Calculated properties

| Crystal | Space group | Method | Compression modulus [GPa] |
|---|---|---|---|
| Ag$_3$Se$_4$Ta | P$\bar{4}$3m | PET-OMat-S (machine-learned potential) | 20 |
| AlAs$_2$Ga$_2$Sb | Imm2 | GGA-PBEsol | 63 |